Experimentally, unstrained SiO2 (hexagonal, P3121) has a band gap of 8.9 eV (direct). Within PW91, SiO2 (space group C2/c) (+1.6% uniaxial strain along [001]) is found to have a calculated band gap of 5.7 eV. ordered WS0.5Se1.5 (space group P3m1) was studied in HSE06@PBE, where its calculated band gap equals 1.2 eV. Ag5Zr (space group F-43m) was studied in r2SCAN+rVV10, where its calculated band gap equals 0.0 eV. Within RPBE, ordered SnZr0.5Ti0.5O3 (space group R3m) is found to have a calculated band gap of 2.1 eV. monoclinic barium bismuthate (space group C2/m) (+6.75% shear, axes [010] and [001]) was studied in r2SCAN+rVV10, where its calculated band gap equals 0.2 eV. In the lab, HfO2 (phase not stated) shows a band gap of 6.0 eV (gate dielectric). Within DFT-r2SCAN, ferroelectric orthorhombic hafnia is found to have a calculated band gap of 4.9 eV. Cu2OSe (space group P-4m2) (+2.25% shear, axes [100] and [001]) was studied in PBE+D3(BJ), where its calculated band gap equals 0.0 eV. A sheet of indium monosulfide (InS) (uniaxial strain of -1.5% in the sheet plane, transverse to the shortest primitive vector) was studied in HSE06@PBE, where its calculated band gap equals 2.9 eV. ordered Ge0.25Si0.75O2 (space group Immm) (under biaxial strain of -1.5% in the (001) plane) was studied in DFT-r2SCAN, where its calculated band gap equals 5.0 eV. LaYAl2O6 (space group P4/mmm) (at 20 GPa) was studied in PBE0@PBE, where its calculated band gap equals 5.7 eV. LuTaO4 (space group P-4m2) was studied in DFT (LDA), where its calculated band gap equals 2.0 eV. Within PBE0@PBE, ordered Hf0.25Zr0.75O2 (space group Amm2) (under biaxial strain of +3% in the (010) plane) is found to have a calculated band gap of 6.8 eV. In the lab, PbSnS2 (Pnma) shows an optical gap of 1.05 eV. Within DFT-HSE06, PbSnS2 (space group R-3m) (remark: doubtful: the step to a band edge, which was taken from another method's bands, may not hold here) is found to have a calculated band gap of 0.0 eV. Within HSE06@PBE, ordered AlSe0.5S0.5 (space group P-6m2) (under biaxial strain of -2.4% in the (0001) plane) is found to have a calculated band gap of 2.1 eV. Within rev-vdW-DF2, S6Se2SnW3 (space group Pm) (under biaxial strain of +1% in the (001) plane) is found to have a calculated band gap of 0.0 eV. Within B3LYP, CdFPSr (space group P4/nmm) is found to have a calculated band gap of 2.5 eV.